First-principles data

- clean (0001) surface of cobalt, surface Co atom (bonded to 9 Co, and to N of the adsorbate; 0.1 Å above the adsorbate-free surface's top heavy atom) beside intact adsorbed aniline, adsorbed at a surface density of 1.19 × 10¹⁴ per cm²: r2SCAN on r2SCAN+rVV10 geometries Bader charge on Co in the ground state 0.14 e, Co Bader charge (core-hole state, incl. hole charge) 0.02 e, Co local magnetic moment (spin part, ground state) 1.83 μ_B, local spin moment of Co in the presence of the core hole 0.52 μ_B